Cd2AuAg6Zn3 (space group C2/m, #12) / HSE06 / DOS within ~0.4 eV of EF 0.235 states/eV per atom / energy relative to the composition-weighted average of AuAg2Zn and CdAg2Zn in their P4/mmm forms 5.122 meV/atom